## amorphous Ga2O3, Ga atom (bonded to 4 O; 3.08 Å from the defect) at interstitial H (charge -1; as H on metal; nearest metals Ga at 1.6 Å, Ga at 2.0 Å, Ga at 3.1 Å, Ga at 3.6 Å and Ga at 3.6 Å)
DFT-r2SCAN results
remark: such values missed their lab check; a learned potential made the glass; usually not the lowest form at this charge
C_Q(⁷¹Ga): -20.7 MHz
η (EFG): 0.84

## amorphous In-Ga-Zn oxide (In:Ga:Zn = 1:3:6), O atom (of a hydroxyl; neighbours Zn at 1.97 Å (which has 4 O), Zn at 2.07 Å (4 O), In at 2.34 Å (6 O); H at 0.993 Å; 0.99 Å from the defect) at interstitial H (charge +1; as a hydroxyl; nearest metals Zn at 2.3 Å, Zn at 2.4 Å, Zn at 2.5 Å, Zn at 2.6 Å and In at 2.8 Å)
LAK ΔSCF on r2SCAN geometries results
remark: a learned potential made the glass; includes a lasting rearrangement of the glass; without the cell's charged background, about 0.2 eV higher per unit of positive charge
ΔEB(O 1s) with respect to the pristine-film O average: 1.42 eV

## RhAl (Pm-3m), Ru on Al's site
DFT-r2SCAN results
Bader charge on Ru: 0.10 e
μ(Ru): 1.95 μB
V_rel: 4.7 Å^3
d_min(Ru-Rh): 2.63 Å
d_min(Ru-Al): 2.96 Å

## zircon (ZrSiO4), interstitial H atom (H(i)), charge -1, C2h symmetry, local vibrational mode: the highest of 2
RPBE at r2SCAN's lattice results
remark: rough, as the stretch pulls hard on its neighbours
harmonic vibrational frequency: 2139 cm-1

## CO2 on the (100) surface of rhodium
rev-vdW-DF2 results
closest O(ads)–Rh(surf) contact: 2.12 Å
closest C(ads)–Rh(surf) contact: 2.03 Å
longest O–C bond in the adsorbed species: 1.34 Å

## InGaZnO4 (amorphous), reaction Ga-O + CH3OH → Ga-OCH3 + H-O of one molecule with one Ga-O bond, at one 1.84 Å bond picked for a low product, with the attacked Ga bonded to 4 O, and the leaving O to 2 Ga and 1 Zn at angles of 111° and 123° to the bond
rev-vdW-DF2 on r2SCAN+rVV10 geometries results
remark: barely checked against measurements; a learned potential made the glass; other bonds change too; probably about 0.2 eV too low, to judge by coupled cluster on molecules; the search is unsure in glasses with a metal
E(TS) − E(free molecule) − E(empty glass): 1.49 eV

## antipolar orthorhombic (Pbca) Hf0.5Zr0.5O2 with N on 1.56% of the anion sites and F on 1.56% of the anion sites, stress-free, one quasi-random Hf16Zr16O62NF cell
r2SCAN+rVV10 results
ECN of Hf: 6.9
mean bond length around Hf: 2.137 Å
ECN of Zr: 6.8
mean bond length around Zr: 2.149 Å
ECN of O: 3.4
mean bond length around O: 2.140 Å

## reaction Si2H6* + Cl* → SiH3SiH2* + HCl* on Si-terminated IrSi(011) (axes b < a < c) precovered with 8.9 Cl per nm², 1.57 nm² cell
rev-vdW-DF2 results
remark: this method missed its lab check on clean surfaces' barriers
E_act vs. separately adsorbed reactants: 1.38 eV
reverse activation barrier from the separately adsorbed products: 2.21 eV

## reaction Sc(acac)3* → Sc(CH3C(O)CHC(CH2)O)(acac)2* + H* on Al/Sc-terminated Al3Sc(111) precovered with 2.5 CH3CH(CH2)CH3 per nm², 2.03 nm² cell, acac: acetylacetonate
RPBE//rev-vdW-DF2 results
remark: the reactant is unbound in this method, so this means little
Ea from the adsorbed reactant: 1.10 eV

## hydroxylated (101) face of α-cristobalite SiO2 with 4.9 OH nm⁻² present as single silanols, gain peak (mostly the bend of OH bonded to Hf and O) in the infrared difference spectrum (after less before, reacting groups only, field normal to the surface, 20 cm-1 line width) of the step O-HfCl3* + H2O2 → O-HfCl2(OOH)* + HCl (earlier: HfCl4 binds at O-H and loses Cl as HCl), 1.6 nm² cell
r2SCAN+rVV10 results
remark: such values missed their lab check in r2SCAN+rVV10; the product may have lower forms
harmonic frequency: 1276 cm-1

## hydroxylated monoclinic HfO2(-111) surface (2.3 terminal OH/nm², 2.3 bridging OH/nm²), surface Hf atom (bonded to 6 O, and to Cl of the adsorbate; 1.5 Å below the adsorbate-free surface's top heavy atom) beside intact adsorbed SiCl2, coverage 0.76 per nm²
r2SCAN ΔSCF on r2SCAN+rVV10 geometries results
remark: its lab check passed, but had no case like this; its calibration, in a metal, may not carry over; at best metastable, as a reacted form is lower; less sure, as electrons probably drifted into a level that the hole pulls down; less sure for a transition metal in a compound
Hf 4f7/2 BE (vs. E_vac of the adsorbate-free surface, one-point calibration to experiment): 21.56 eV

## Ge(111), with one H on each top Ge atom, reaction Ge-H* + AlMe3 → Ge-AlMe2* + CH4 (ligand exchange on a hydrogen-ended surface), 1.25 nm² cell
RPBE//r2SCAN+rVV10 results
remark: not checked against measurements
reactant adsorption energy (negative if bound): 0.12 eV
energy of the separated products relative to the separated reactants: -0.62 eV
product-complex energy relative to the separated reactants (products adsorbed, not yet desorbed): -0.45 eV
desorption energy of the gaseous product: -0.17 eV

## Al2SbAs (P-4m2), Ba on Al's site, an ordered alloy
DFT-HSE06 results
remark: not checked against measurements
zero-phonon energy for electron capture at a centre of charge 0: 0.77 eV
dFC (electron capture, initial charge state 0): 0.32 eV
mean phonon energy ħω for electron capture at q = 0: 22 meV
configuration-coordinate crossing-point barrier for electron capture by the 0 charge state: 0.16 eV
peak emission energy Eem for electron capture at charge 0 (if radiative): 0.45 eV
300 K emission peak width (FWHM) for capture of a CBM electron by the 0 charge state: 0.31 eV

## free-standing TiO2 in the rutile structure (P42/mnm, (110) slab, thickness = 6 cation layers), 2×1 cell, bare, doped with 1 Ca for Ti and 1 O vacancy per 38 Å² cell, dopants in the outermost cation layer
one-shot HSE06 on r2SCAN+rVV10 orbitals and geometries results
remark: not checked against measurements
solution energy (taking up rock-salt CaO and giving off rutile TiO2): -0.007 eV per Ca

## CH2CHC on the (100) surface of iridium
rev-vdW-DF2 results
closest C(ads)–Ir(surf) contact: 1.97 Å
largest C-C bond length inside the adsorbate: 1.45 Å
longest C–H bond in the adsorbed species: 1.10 Å

## a-InZnO (In:Zn = 1:5), O atom (bonded to 2 In and 2 Zn; 3.04 Å from the defect) at an O vacancy (charge 0; the missing O was bonded to 4 Zn; nearest metals Zn at 1.6 Å, Zn at 1.8 Å, Zn at 1.8 Å, Zn at 2.2 Å and Zn at 2.7 Å)
LAK on r2SCAN geometries results
remark: such values missed their lab check; a learned potential made the glass; it may ionize in a larger cell
C_Q(¹⁷O): 2.30 MHz